Relaxed structures from a DFT study of interstitial H near the interface of SiO2 on relaxed Si0.25Ge0.75(001)

They can include metastable forms and reference structures, such as a clean host or a free molecule. Learned potentials proposed many of the starting structures, and made any amorphous part.

A periodic cell (Ge70H5O72Si66, net moment 1 μB), relaxed in r2SCAN:
213
Lattice="11.2212 0 0 0 11.2212 0 0.0683 0.5976 30.4881" pbc="T T T"
O 10.571 5.578 0.101
O 11.105 0.357 0.315
O 3.556 11.142 0.418
Ge 6.661 1.192 0.491
Ge 1.668 7.441 0.466
O 5.354 9.317 0.46
Si 4.787 4.833 0.694
Si 6.67 6.395 0.7
Si 0.951 1.508 0.79
Si 10.07 10.4 0.8
Si 9.626 4.51 0.883
Si 5.876 8.381 1.705
Si 2.738 0.394 1.792
Ge 5.657 2.955 1.915
Ge 2.901 5.831 1.853
Ge 0.096 8.679 1.928
Ge 8.331 0.202 2.016
Ge 11.042 3.055 2.098
Ge 8.298 5.774 2.304
Ge 4.142 1.626 3.295
Ge 1.447 4.43 3.314
Ge 4.294 7.274 3.274
Ge 7.033 9.837 3.306
Ge 1.578 10.041 3.3
Ge 9.85 7.314 3.379
Ge 9.7 1.611 3.501
Ge 7.004 4.212 3.571
Ge 5.546 0.099 4.641
Ge 0.03 0.151 4.728
Si 2.815 3.025 4.739
Ge 0.018 5.834 4.728
Si 2.909 8.634 4.734
Ge 5.562 5.759 4.783
Si 8.469 8.633 4.807
Si 8.428 2.958 4.969
Ge 6.948 1.504 6.127
Ge 1.43 1.604 6.117
Si 9.852 4.436 6.142
Ge 1.463 7.238 6.11
Ge 7.057 7.188 6.13
Si 4.224 9.987 6.144
Si 4.163 4.375 6.162
Si 9.854 9.998 6.156
Ge 2.843 0.17 7.54
Ge 5.579 2.971 7.536
Ge 0.039 3.07 7.485
Ge 5.631 8.608 7.532
Ge 8.391 11.35 7.502
Ge 2.813 5.784 7.554
Ge 8.453 5.779 7.56
Ge 0.019 8.605 7.554
Ge 9.585 1.842 8.714
Ge 4.213 1.579 9.004
Ge 1.441 4.362 9.004
Ge 7.021 4.366 8.965
Ge 4.235 7.191 8.971
Ge 9.835 7.193 8.996
Ge 1.519 9.912 8.987
Ge 7.06 9.959 8.998
H 10.561 0.879 9.68
Si 2.852 2.986 10.395
Si 8.412 3.032 10.371
Ge 11.222 5.741 10.4
Ge 5.601 5.759 10.368
Si 2.89 8.557 10.395
Si 8.449 8.584 10.388
Ge 5.642 11.374 10.402
Ge 0.279 11.123 10.659
Ge 7.098 1.589 11.78
Si 9.833 4.321 11.768
Si 4.224 4.355 11.768
Ge 1.466 7.142 11.762
Ge 7.042 7.172 11.763
Si 9.822 9.883 11.808
Si 4.255 9.953 11.76
Ge 1.541 1.605 11.863
Ge 8.436 5.712 13.142
Ge 11.198 8.484 13.142
Ge 5.673 3.039 13.162
Ge 11.248 2.991 13.217
Ge 2.838 5.697 13.207
Ge 5.606 8.56 13.188
Ge 2.963 11.371 13.198
Ge 8.504 11.357 13.185
Ge 1.412 9.94 14.427
Ge 4.388 1.595 14.615
Ge 9.858 1.586 14.643
Ge 9.846 7.035 14.594
Ge 4.154 7.173 14.633
Ge 7.105 9.905 14.579
Ge 1.461 4.321 14.731
Ge 7.015 4.449 14.682
Si 8.524 8.506 15.936
Si 2.684 8.578 15.926
Si 8.442 3.009 15.99
Ge 0.103 11.329 15.959
Ge 5.791 11.342 16.021
Si 2.904 2.858 16.053
Ge 5.578 5.907 16.141
Ge 0.036 5.774 16.165
Ge 3.79 10.353 17.039
Si 2.061 0.845 17.131
Si 10.326 9.492 17.112
Si 7.236 1.539 17.346
Si 0.853 7.814 17.257
Si 4.277 4.292 17.39
Si 7.069 7.378 17.431
Ge 9.914 4.174 17.517
H 10.912 3.117 18.015
O 8.453 0.903 18.286
O 7.747 6.259 18.391
Si 5.568 2.664 18.544
O 3.31 5.085 18.505
O 6.501 8.539 18.464
H 3.985 10.002 18.511
O 9.909 9.925 18.651
O 1.882 0.793 18.792
O 1.047 7.702 18.907
O 4.387 1.605 18.989
Si 8.894 5.498 19.236
Si 9.031 11.076 19.375
Si 2.946 1.586 19.724
O 0.901 5.219 19.664
O 2.291 3.042 19.843
Si 2.393 4.625 19.763
O 9.957 6.617 19.763
O 6.26 3.176 19.919
Si 0.337 6.708 19.971
Si 6.669 9.158 19.954
O 7.723 10.377 20.036
O 9.991 0.614 20.458
O 8.173 4.843 20.542
O 5.227 9.695 20.497
Si 6.723 4.272 20.993
O 5.591 5.428 21.028
O 7.162 8.005 21.001
O 3.198 1.002 21.193
O 2.994 5.119 21.169
O 3.977 7.511 21.258
O 0.673 7.172 21.477
Si 4.235 5.978 21.699
Si 4.43 8.989 21.731
Si 10.569 11.465 21.936
O 3.137 9.826 22.196
O 10.049 9.952 22.154
O 0.957 11.444 22.186
O 6.844 3.509 22.398
Si 2.565 11.339 22.377
Si 6.945 7.984 22.61
O 5.543 8.773 22.918
O 9.916 1.247 23.017
Si 0.515 6.916 23.06
O 6.904 6.466 23.153
O 4.242 5.835 23.311
O 11.029 5.498 23.37
O 8.155 8.668 23.386
Si 9.671 9.149 23.491
O 10.768 8.012 23.724
O 3.101 0.638 23.813
O 1.946 7.004 23.788
Si 6.572 3.057 23.917
O 5.189 2.244 24.066
O 7.72 2.005 24.343
Si 9.333 1.965 24.34
O 9.847 3.473 24.34
Si 3.221 6.308 24.478
Si 10.143 5.009 24.632
Si 7.183 5.928 24.662
O 6.584 4.423 24.811
O 8.785 5.861 24.835
O 9.678 10.099 24.761
Si 4.081 1.385 24.869
O 2.8 5.011 25.328
O 3.936 7.393 25.434
O 9.822 1.241 25.705
O 3.175 2.434 25.69
O 6.531 6.998 25.704
O 4.765 11.587 25.942
O 10.988 5.154 25.995
Si 10.233 10.927 25.989
O 0.625 10.796 26.109
Si 3.214 3.878 26.391
Si 5.192 7.599 26.433
O 5.223 9.164 26.865
O 4.656 4.187 27.049
Si 4.513 10.591 27.21
O 9.582 10.307 27.336
O 2.906 10.441 27.374
Si 1.426 11.041 27.502
O 2.182 3.865 27.609
Si 10.732 5.092 27.581
O 1.333 1.393 27.817
O 5.003 6.713 27.776
O 9.227 5.599 27.925
O 10.937 3.571 28.143
Si 5.235 5.161 28.196
O 6.799 4.764 28.316
O 0.579 6.109 28.267
Si 1.176 2.887 28.383
O 5.044 11.178 28.644
Si 10.291 9.765 28.683
O 0.631 10.242 28.668
O 10.332 8.167 28.861
Si 8.068 5.446 29.041
Si 0.174 7.095 29.492
O 4.512 4.962 29.63
H 7.417 2.337 29.734
O 7.528 6.848 29.706
O 1.562 2.876 29.944
O 9.474 10.405 29.916
O 8.665 4.495 30.231
Si 5.089 11.357 30.28
H 2.745 9.054 30.42

A periodic cell (Ge70H5O72Si66, charge +1), relaxed in r2SCAN:
213
Lattice="11.2212 0 0 0 11.2212 0 0.0683 0.5976 30.4881" pbc="T T T"
O 10.605 5.569 0.1
O 11.149 0.342 0.34
Ge 1.69 7.437 0.444
O 3.59 11.136 0.426
Ge 6.699 1.18 0.47
O 5.387 9.315 0.458
Si 4.81 4.827 0.692
Si 6.693 6.39 0.703
Si 0.988 1.505 0.796
Si 10.098 10.392 0.8
Si 9.652 4.505 0.872
Si 5.898 8.379 1.701
Si 2.78 0.392 1.798
Ge 2.923 5.833 1.84
Ge 5.708 2.947 1.893
Ge 0.123 8.666 1.92
Ge 8.354 0.193 2.012
Ge 11.064 3.049 2.094
Ge 8.326 5.762 2.303
Ge 4.214 1.615 3.287
Ge 1.477 4.424 3.297
Ge 4.31 7.272 3.267
Ge 7.061 9.829 3.309
Ge 1.596 10.036 3.294
Ge 9.874 7.306 3.373
Ge 9.721 1.605 3.492
Ge 7.031 4.202 3.571
Ge 0.037 0.142 4.72
Ge 5.597 0.091 4.671
Si 2.882 3.03 4.698
Ge 0.055 5.832 4.719
Si 2.928 8.634 4.727
Ge 5.584 5.755 4.771
Si 8.492 8.62 4.806
Si 8.454 2.939 4.971
Ge 1.516 1.581 6.049
Si 9.851 4.453 6.128
Ge 1.485 7.24 6.107
Ge 7.074 7.174 6.13
Si 4.238 9.981 6.146
Ge 6.994 1.503 6.176
Si 4.196 4.373 6.157
Si 9.874 9.976 6.16
Ge 0.283 3.231 7.333
Ge 2.858 0.161 7.548
Ge 5.588 2.962 7.549
Ge 2.85 5.8 7.542
Ge 5.627 8.583 7.526
Ge 8.4 11.279 7.544
Ge 8.465 5.776 7.579
Ge 0.034 8.591 7.556
H 10.572 2.194 8.215
Ge 4.213 1.578 9.013
Ge 7.046 4.335 8.974
Ge 1.496 4.42 9.048
Ge 4.233 7.202 8.984
Ge 9.834 7.202 9.007
Ge 7.021 9.917 9.02
Ge 1.455 9.967 8.992
Ge 9.601 1.326 9.228
Si 2.855 2.981 10.411
Si 8.409 2.99 10.445
Ge 5.61 5.746 10.383
Ge 11.202 5.748 10.418
Si 2.853 8.582 10.396
Si 8.429 8.572 10.407
Ge 5.626 11.368 10.417
Ge 0.048 11.305 10.493
Ge 1.46 1.617 11.821
Ge 7.048 1.58 11.837
Si 9.825 4.321 11.801
Si 4.212 4.362 11.782
Ge 1.45 7.152 11.773
Ge 7.024 7.17 11.783
Si 9.79 9.916 11.794
Si 4.229 9.953 11.77
Ge 11.176 8.511 13.129
Ge 5.635 3.05 13.197
Ge 11.236 3.001 13.244
Ge 2.823 5.707 13.217
Ge 8.415 5.714 13.159
Ge 5.58 8.563 13.2
Ge 2.901 11.378 13.167
Ge 8.476 11.353 13.214
Ge 1.383 9.952 14.435
Ge 4.325 1.594 14.606
Ge 9.826 7.06 14.584
Ge 4.135 7.178 14.648
Ge 7.073 9.906 14.599
Ge 9.835 1.593 14.66
Ge 1.446 4.336 14.748
Ge 6.994 4.456 14.704
Si 8.5 8.513 15.944
Si 2.66 8.59 15.927
Si 8.424 3.018 16.006
Ge 0.077 11.337 15.972
Ge 5.749 11.356 16.017
Si 2.876 2.863 16.069
Ge 11.237 5.799 16.163
Ge 5.558 5.914 16.159
Si 2.035 0.851 17.147
Si 10.302 9.498 17.121
Ge 3.764 10.359 17.05
Si 0.833 7.828 17.265
Si 7.212 1.544 17.352
Si 4.262 4.292 17.403
Si 7.053 7.383 17.448
Ge 9.901 4.194 17.518
H 10.918 3.142 17.985
O 8.431 0.889 18.27
O 7.736 6.262 18.396
O 3.295 5.085 18.509
O 6.487 8.547 18.47
H 3.968 9.999 18.517
Si 5.551 2.662 18.564
O 9.882 9.921 18.657
O 1.86 0.795 18.803
O 1.033 7.711 18.91
O 4.364 1.607 18.993
Si 8.883 5.509 19.249
Si 9.008 11.078 19.38
Si 2.925 1.588 19.738
O 0.89 5.229 19.662
O 2.27 3.045 19.843
Si 2.379 4.628 19.773
O 9.948 6.626 19.768
O 6.249 3.174 19.931
Si 0.328 6.716 19.981
Si 6.65 9.165 19.966
O 7.697 10.39 20.041
O 9.975 0.616 20.454
O 8.163 4.842 20.544
O 5.206 9.695 20.502
Si 6.714 4.273 21.005
O 5.581 5.427 21.032
O 7.153 8.013 21.007
O 3.18 1.004 21.203
O 2.985 5.117 21.175
O 3.962 7.51 21.259
O 0.672 7.175 21.482
Si 4.226 5.98 21.705
Si 4.412 8.988 21.739
Si 10.551 11.462 21.936
O 10.035 9.947 22.145
O 3.12 9.825 22.203
O 0.939 11.445 22.19
O 6.844 3.509 22.406
Si 2.547 11.338 22.387
Si 6.935 7.988 22.619
O 5.529 8.769 22.923
O 9.888 1.238 23.013
Si 0.51 6.916 23.067
O 6.905 6.468 23.154
O 4.237 5.84 23.315
O 11.026 5.495 23.369
O 8.14 8.68 23.396
Si 9.662 9.15 23.49
O 10.755 8.009 23.723
O 3.087 0.639 23.82
O 1.939 7.004 23.799
Si 6.564 3.056 23.925
O 5.174 2.253 24.064
Si 9.316 1.961 24.338
O 9.826 3.47 24.319
O 7.704 1.998 24.356
Si 3.215 6.306 24.485
Si 10.136 5 24.626
Si 7.183 5.927 24.663
O 6.581 4.424 24.816
O 8.785 5.861 24.841
O 9.69 10.104 24.757
Si 4.075 1.384 24.869
O 2.8 5.003 25.329
O 3.93 7.385 25.447
O 9.821 1.246 25.703
O 3.175 2.425 25.708
O 6.53 6.997 25.705
O 4.772 11.584 25.935
O 10.986 5.123 25.991
Si 10.239 10.934 25.985
O 0.632 10.808 26.11
Si 3.218 3.875 26.395
Si 5.194 7.596 26.435
O 5.226 9.161 26.867
O 4.661 4.186 27.053
Si 4.521 10.591 27.202
O 9.59 10.307 27.334
O 2.915 10.45 27.379
Si 1.433 11.045 27.502
O 2.19 3.869 27.618
Si 10.741 5.086 27.576
O 1.334 1.393 27.836
O 5.014 6.713 27.785
O 9.238 5.599 27.927
O 10.949 3.577 28.17
Si 5.244 5.16 28.194
O 0.585 6.119 28.247
O 6.808 4.761 28.325
Si 1.188 2.89 28.392
O 5.061 11.176 28.638
Si 10.3 9.766 28.678
O 0.642 10.233 28.665
O 10.332 8.169 28.877
Si 8.08 5.442 29.038
Si 0.184 7.094 29.478
O 4.526 4.959 29.635
H 7.475 2.318 29.723
O 7.548 6.844 29.715
O 9.494 10.416 29.917
O 1.588 2.877 29.954
O 8.681 4.493 30.232
Si 5.115 11.351 30.267
H 2.768 9.058 30.419

A periodic cell (Ge70H5O72Si66, charge +1), relaxed in r2SCAN:
213
Lattice="11.2212 0 0 0 11.2212 0 0.0683 0.5976 30.4881" pbc="T T T"
O 10.597 5.556 0.099
O 11.18 0.292 0.359
O 5.4 9.26 0.434
O 3.613 11.099 0.438
Ge 6.702 1.142 0.481
Ge 1.697 7.402 0.45
Si 4.819 4.793 0.705
Si 6.72 6.342 0.727
Si 1.009 1.467 0.802
Si 10.112 10.354 0.808
Si 9.67 4.469 0.868
Si 5.912 8.343 1.695
Si 2.802 0.342 1.811
Ge 5.69 2.897 1.918
Ge 2.928 5.796 1.855
Ge 0.123 8.614 1.931
Ge 8.372 0.175 2.016
Ge 11.089 3.023 2.09
Ge 8.347 5.696 2.331
Ge 4.195 1.595 3.332
Ge 1.483 4.391 3.316
Ge 4.325 7.244 3.261
Ge 7.066 9.801 3.288
Ge 1.612 9.987 3.277
Ge 9.892 7.244 3.393
Ge 9.741 1.59 3.487
Ge 7.014 4.144 3.594
Ge 0.085 0.133 4.696
Si 2.938 8.596 4.724
Ge 5.611 11.259 4.694
Si 2.85 2.989 4.764
Ge 5.591 5.728 4.793
Ge 0.061 5.77 4.767
Si 8.487 8.585 4.784
Si 8.494 2.9 5.012
Ge 1.445 1.587 6.129
Ge 1.53 7.181 6.104
Ge 7.076 7.167 6.137
Si 9.927 9.931 6.056
Si 4.217 9.959 6.147
Ge 6.99 1.484 6.18
Si 4.208 4.336 6.171
Si 9.878 4.398 6.2
Ge 2.847 0.155 7.55
Ge 0.073 8.569 7.508
Ge 5.61 8.579 7.521
Ge 5.614 2.941 7.609
Ge 0.055 3.011 7.558
Ge 2.861 5.746 7.585
Ge 8.469 5.776 7.583
Ge 8.73 11.126 7.821
H 9.62 10.145 8.718
Ge 4.161 1.603 9.029
Ge 9.877 1.691 9.038
Ge 1.424 4.396 9.018
Ge 7.041 4.377 9.001
Ge 4.209 7.217 8.99
Ge 9.816 7.255 8.983
Ge 1.417 9.997 8.986
Ge 6.923 9.961 9.025
Ge 0.026 0.214 10.442
Si 2.819 3.028 10.423
Si 8.45 3.024 10.41
Ge 5.598 5.787 10.402
Ge 11.19 5.786 10.406
Si 2.828 8.614 10.394
Si 8.389 8.627 10.396
Ge 5.58 11.416 10.438
Si 9.78 10.004 11.729
Ge 1.473 1.629 11.835
Ge 7.072 1.621 11.797
Si 4.202 4.392 11.778
Si 9.813 4.367 11.798
Ge 1.437 7.182 11.763
Ge 7.033 7.201 11.789
Si 4.205 9.976 11.78
Ge 11.162 8.574 13.084
Ge 11.236 3.033 13.233
Ge 5.647 3.076 13.174
Ge 2.814 5.737 13.217
Ge 8.412 5.743 13.173
Ge 5.576 8.587 13.2
Ge 2.904 11.405 13.192
Ge 8.472 11.388 13.199
Ge 1.365 9.983 14.43
Ge 4.339 1.631 14.604
Ge 9.827 1.628 14.647
Ge 9.824 7.118 14.561
Ge 4.125 7.209 14.648
Ge 7.069 9.942 14.588
Ge 1.437 4.367 14.744
Ge 6.984 4.481 14.704
Si 8.495 8.55 15.937
Si 2.645 8.618 15.922
Si 8.417 3.042 16.003
Ge 0.064 11.37 15.969
Ge 5.75 11.384 16.016
Si 2.876 2.896 16.062
Ge 11.228 5.843 16.145
Ge 5.55 5.941 16.16
Ge 3.757 10.388 17.038
Si 2.028 0.88 17.135
Si 10.296 9.528 17.12
Si 0.825 7.856 17.269
Si 7.213 1.565 17.354
Si 4.26 4.316 17.406
Si 7.052 7.409 17.44
Ge 9.896 4.229 17.501
H 10.924 3.185 17.962
O 8.425 0.914 18.284
O 7.739 6.293 18.393
O 3.296 5.097 18.524
O 6.486 8.572 18.465
H 3.958 10.025 18.505
Si 5.546 2.679 18.559
O 9.874 9.941 18.658
O 1.852 0.817 18.792
O 1.025 7.727 18.913
O 4.356 1.623 18.979
Si 8.881 5.529 19.243
Si 9.003 11.095 19.387
Si 2.921 1.598 19.731
O 0.89 5.242 19.665
Si 2.376 4.637 19.783
O 9.946 6.637 19.781
O 2.267 3.054 19.857
O 6.237 3.176 19.935
Si 0.327 6.729 19.985
Si 6.649 9.177 19.965
O 7.694 10.403 20.05
O 9.974 0.626 20.462
O 8.156 4.849 20.529
O 5.203 9.701 20.505
Si 6.715 4.274 21.003
O 5.58 5.426 21.043
O 7.15 8.018 21.001
O 3.185 0.998 21.189
O 2.98 5.122 21.188
O 3.964 7.511 21.264
O 0.678 7.182 21.488
Si 4.225 5.981 21.714
Si 4.414 8.989 21.741
Si 10.558 11.463 21.937
O 10.05 9.946 22.146
O 3.122 9.825 22.207
O 0.946 11.452 22.187
O 6.863 3.508 22.403
Si 2.554 11.341 22.38
Si 6.939 7.988 22.613
O 5.532 8.767 22.923
O 9.897 1.232 23.021
Si 0.516 6.918 23.072
O 6.915 6.468 23.152
O 4.24 5.843 23.325
O 11.037 5.494 23.373
O 8.145 8.682 23.385
Si 9.667 9.149 23.488
O 10.757 8.006 23.729
O 3.096 0.644 23.813
O 1.943 7.006 23.811
Si 6.576 3.054 23.92
O 5.187 2.248 24.059
Si 9.327 1.957 24.344
O 9.84 3.464 24.322
O 7.714 1.997 24.362
Si 3.217 6.303 24.495
Si 10.148 4.995 24.628
Si 7.194 5.923 24.658
O 6.589 4.421 24.811
O 8.795 5.854 24.842
O 9.683 10.1 24.758
Si 4.088 1.38 24.863
O 2.8 4.997 25.336
O 3.935 7.372 25.468
O 9.831 1.24 25.711
O 3.192 2.421 25.708
O 6.541 6.989 25.705
O 4.781 11.575 25.929
O 10.998 5.11 25.994
Si 10.243 10.924 25.985
O 0.636 10.789 26.104
Si 3.23 3.869 26.397
Si 5.208 7.585 26.442
O 5.244 9.152 26.865
O 4.673 4.188 27.051
Si 4.532 10.578 27.193
O 9.6 10.297 27.337
O 2.926 10.428 27.365
Si 1.445 11.023 27.491
O 2.211 3.849 27.629
Si 10.757 5.061 27.578
O 1.351 1.372 27.824
O 5.042 6.706 27.799
O 9.254 5.572 27.933
O 10.968 3.552 28.172
Si 5.262 5.15 28.199
O 6.823 4.737 28.327
O 0.601 6.091 28.255
Si 1.208 2.864 28.392
O 5.065 11.16 28.635
Si 10.316 9.748 28.674
O 0.657 10.214 28.659
O 10.349 8.149 28.867
Si 8.098 5.407 29.044
Si 0.191 7.072 29.478
O 4.549 4.94 29.643
H 7.446 2.32 29.735
O 7.57 6.802 29.738
O 9.512 10.389 29.919
O 1.606 2.831 29.955
O 8.701 4.45 30.231
Si 5.13 11.308 30.264
H 2.777 9.025 30.431

A periodic cell (Ge70H5O72Si66, charge +1), relaxed in r2SCAN:
213
Lattice="11.2212 0 0 0 11.2212 0 0.0683 0.5976 30.4881" pbc="T T T"
O 10.599 5.558 0.106
O 11.161 0.308 0.362
Ge 1.693 7.407 0.448
O 3.598 11.131 0.43
Ge 6.708 1.162 0.476
O 5.385 9.302 0.465
Si 4.812 4.812 0.7
Si 6.696 6.378 0.712
Si 0.99 1.484 0.806
Si 10.103 10.363 0.816
Si 9.65 4.494 0.881
Si 5.9 8.366 1.708
Si 2.787 0.376 1.804
Ge 5.718 2.933 1.896
Ge 2.925 5.814 1.853
Ge 0.117 8.615 1.926
Ge 8.361 0.178 2.021
Ge 11.064 3.033 2.098
Ge 8.326 5.75 2.316
Ge 4.229 1.596 3.294
Ge 1.465 4.412 3.309
Ge 4.315 7.254 3.275
Ge 7.069 9.813 3.316
Ge 1.61 9.986 3.271
Ge 9.88 7.267 3.412
Ge 9.719 1.601 3.504
Ge 7.034 4.187 3.58
Si 2.903 3.041 4.692
Si 2.934 8.61 4.739
Ge 0.013 11.283 4.674
Ge 5.612 11.297 4.685
Ge 5.585 5.741 4.783
Ge 0.055 5.79 4.775
Si 8.491 8.605 4.821
Si 8.445 2.928 4.993
Ge 1.679 1.358 5.885
Ge 1.484 7.23 6.125
Ge 7.064 7.173 6.142
Ge 6.999 1.486 6.195
Si 4.2 4.365 6.184
Si 9.817 4.436 6.186
Si 4.272 9.941 6.151
Si 9.863 9.966 6.183
H 0.697 2.223 6.876
Ge 5.602 2.961 7.564
Ge 2.837 5.787 7.559
Ge 8.436 5.791 7.6
Ge 0.035 8.587 7.569
Ge 5.653 8.582 7.553
Ge 2.914 11.319 7.576
Ge 8.459 11.339 7.58
Ge 11.025 3.219 7.841
Ge 4.215 1.592 9.026
Ge 7.043 4.34 9.007
Ge 4.229 7.202 8.994
Ge 9.83 7.207 9.024
Ge 1.444 9.97 9.013
Ge 7.054 9.955 9.018
Ge 9.774 1.541 9.078
Ge 1.485 4.43 9.079
Si 2.849 2.989 10.433
Si 8.431 2.98 10.44
Ge 5.606 5.759 10.4
Si 2.856 8.592 10.408
Si 8.434 8.595 10.415
Ge 0.035 11.376 10.45
Ge 5.636 11.38 10.425
Ge 11.204 5.775 10.457
Ge 1.461 1.617 11.831
Ge 7.058 1.599 11.837
Si 9.814 4.332 11.811
Si 4.213 4.373 11.795
Ge 1.455 7.18 11.799
Ge 7.029 7.186 11.79
Si 4.235 9.965 11.776
Si 9.803 9.964 11.768
Ge 11.175 8.555 13.124
Ge 11.237 3.013 13.248
Ge 5.643 3.061 13.2
Ge 2.823 5.719 13.231
Ge 8.416 5.73 13.17
Ge 5.585 8.575 13.208
Ge 2.907 11.389 13.176
Ge 8.481 11.37 13.212
Ge 1.389 9.969 14.446
Ge 4.331 1.608 14.611
Ge 9.831 7.088 14.578
Ge 7.081 9.921 14.601
Ge 9.838 1.605 14.664
Ge 6.995 4.468 14.712
Ge 4.14 7.19 14.657
Ge 1.445 4.346 14.757
Si 8.504 8.527 15.95
Si 2.663 8.6 15.935
Si 8.427 3.028 16.011
Ge 0.079 11.352 15.981
Ge 5.754 11.367 16.02
Si 2.879 2.874 16.075
Ge 11.236 5.818 16.16
Ge 5.561 5.925 16.168
Si 10.306 9.51 17.127
Ge 3.769 10.37 17.054
Si 2.038 0.86 17.152
Si 0.836 7.838 17.273
Si 7.216 1.552 17.357
Si 4.266 4.3 17.411
Ge 9.903 4.209 17.518
Si 7.057 7.392 17.452
H 10.926 3.161 17.982
O 8.431 0.897 18.28
O 7.74 6.273 18.404
O 3.299 5.088 18.522
O 6.49 8.556 18.474
H 3.975 10.01 18.521
Si 5.554 2.668 18.568
O 9.885 9.929 18.665
O 1.863 0.801 18.808
O 1.034 7.716 18.918
O 4.366 1.613 18.996
Si 8.886 5.516 19.254
Si 9.009 11.084 19.388
Si 2.929 1.592 19.744
O 0.893 5.233 19.669
Si 2.381 4.631 19.782
O 9.95 6.63 19.78
O 2.272 3.047 19.855
O 6.251 3.173 19.938
Si 0.331 6.721 19.988
Si 6.652 9.168 19.972
O 7.699 10.393 20.05
O 9.976 0.619 20.464
O 8.164 4.844 20.547
O 5.207 9.696 20.509
Si 6.718 4.271 21.011
O 5.583 5.423 21.043
O 7.153 8.013 21.012
O 3.188 1.002 21.206
O 2.985 5.119 21.186
O 3.968 7.508 21.271
O 0.677 7.177 21.491
Si 4.228 5.977 21.716
Si 4.416 8.987 21.747
Si 10.557 11.461 21.942
O 3.123 9.824 22.209
O 10.044 9.946 22.154
O 0.945 11.447 22.193
O 6.854 3.506 22.412
Si 2.553 11.338 22.39
Si 6.938 7.987 22.623
O 5.533 8.77 22.93
O 9.896 1.234 23.024
Si 0.515 6.916 23.075
O 6.906 6.467 23.16
O 4.238 5.835 23.327
O 11.032 5.494 23.377
O 8.145 8.676 23.398
Si 9.666 9.148 23.497
O 10.759 8.007 23.732
O 3.092 0.638 23.824
O 1.942 7.004 23.81
Si 6.571 3.052 23.93
O 5.181 2.249 24.07
Si 9.323 1.957 24.347
O 9.832 3.466 24.325
O 7.71 1.994 24.366
Si 3.216 6.303 24.496
Si 10.141 4.996 24.63
Si 7.187 5.924 24.667
O 6.586 4.421 24.821
O 8.79 5.858 24.844
O 9.686 10.099 24.767
Si 4.08 1.382 24.873
O 2.796 5.002 25.342
O 3.935 7.38 25.459
O 9.828 1.241 25.713
O 3.18 2.423 25.711
O 6.537 6.991 25.713
O 4.774 11.581 25.941
O 10.988 5.115 25.997
Si 10.241 10.927 25.993
O 0.634 10.794 26.116
Si 3.219 3.871 26.402
Si 5.201 7.59 26.443
O 5.236 9.156 26.872
O 4.662 4.186 27.058
Si 4.526 10.583 27.205
O 9.594 10.302 27.345
O 2.921 10.435 27.383
Si 1.439 11.029 27.506
O 2.196 3.855 27.629
Si 10.741 5.068 27.581
O 1.342 1.378 27.839
O 5.023 6.711 27.795
O 9.239 5.581 27.936
O 10.951 3.558 28.17
Si 5.245 5.156 28.202
O 6.807 4.749 28.337
O 0.587 6.096 28.256
Si 1.191 2.873 28.396
O 5.065 11.167 28.644
Si 10.307 9.753 28.684
O 0.649 10.22 28.672
O 10.34 8.154 28.876
Si 8.081 5.428 29.048
Si 0.184 7.076 29.481
O 4.524 4.954 29.642
H 7.482 2.304 29.729
O 7.553 6.83 29.725
O 9.502 10.394 29.929
O 1.582 2.856 29.962
O 8.68 4.478 30.243
Si 5.12 11.338 30.271
H 2.767 9.039 30.435
